DFT results

- Fe3Ag3Se4 (Cm): PBEsol volume 19.2 Å^3/atom
- monoclinic ordered Mg<sub>0.5</sub>Zn<sub>0.5</sub>O (Cm, No. 8): PBEsol volume 11.8 Å^3/atom